Computed values

Calculations on Ga solute at the Σ5(310)[001] STGB in bcc Mo (solute concentration at the boundary of 1 atom/0.78 nm²) with RPBE (remark: the same calculation in r2SCAN missed its lab check) yield an E_seg at the most favorable segregation site, relative to a substitutional site in bulk Mo (negative if bound) of -0.33 eV.